First-principles data

Re2MoO9 (I4/mmm, tetragonal), I4/mmm ordering, 67% unlike pairs
functional: revPBE+U
computed VBM–CBM gap: 0.0 eV

BaSrTi2O6 (Fm-3m, cubic)
functional: DFT (LDA)
computed VBM–CBM gap: 1.7 eV
measured: Ba0.5Sr0.5TiO3 (alloy, Pm-3m): optical gap 3.05 eV (film, spin-coated at 5500 rpm on Si(100), annealed 850 C, reflectance Tauc plot)

InBPSb (R3m)
functional: DFT (r2SCAN)
computed VBM–CBM gap: 0.0 eV

Ga2AlP3 (P3m1, trigonal)
functional: GW (G0W0 from LDA)
computed VBM–CBM gap: 2.2 eV